DFT results

zinc-blende GeSi (F-43m) was studied in HSEsol, where its net magnetization equals 0.00 μB/atom.
Cu3Ti-type Cu3Sn was studied in r²SCAN+rVV10, where its net magnetization equals 0.00 μB/atom.
Li3BeGeP3 (Cm, No. 8) was studied in r²SCAN, where its net magnetization equals 0.00 μB/atom.
Within r²SCAN+rVV10, Li2CdZnGa6As8 (Pmm2, No. 25) is found to have a net magnetization of 0.00 μB/atom.
Within r²SCAN, Mg2Cu2Be15 (R-3m, No. 166) is found to have a net magnetization of 0.00 μB/atom.
Within r²SCAN, Gd2ZrO5 (Cmcm, No. 63) is found to have a net magnetization of 0.00 μB/atom.
Within GGA-PBEsol, Na2TlW2Mo2O12 (P42/nnm, No. 134) is found to have a net magnetization of 0.00 μB/atom.
Within GGA-PBEsol, Tm3O4F (R-3m) (remark: 4f moments left out) is found to have a net magnetization of 0.00 μB/atom.